{"formula": "Ni (001)/corundum-structured Al2O3 (01−12) stack", "experiment": "Ni on Al2O3: Schottky barrier for electrons = 3.5 eV (approximate, MOCVD film on GaN, reverse bias -1 V, thermal I-V activation energy)", "xc": "r2SCAN+rVV10 with HSE06 band edges", "n-type Schottky barrier [eV]": 4.18}